Calculated properties

When HgN2Br2 [C2/m, No. 12] is calculated with r2SCAN+rVV10, the volume is 27.5 Å³/atom. When Ca3(BO3)2 (calcium orthoborate) [P-1, No. 2] is calculated with r2SCAN meta-GGA, the hole effective mass at 17° from the b axis is 1.1 m_e, the hole mass along an axis tilted 20° from [1−1−1] is 1.7 m_e and the hole mass along an axis tilted 9° from [111] is 11 m_e.